First-principles data

At the optB86b-vdW on r2SCAN geometries level, Co diffusion by exchange with a vacancy in OsAl (space group Pm$\bar{3}$m, #221) (occupying the Al lattice site, associated with a missing Al atom) (remark: the same calculation in r2SCAN missed its lab check; an upper bound) shows a diffusion activation energy at constant vacancy concentration of 3.47 eV.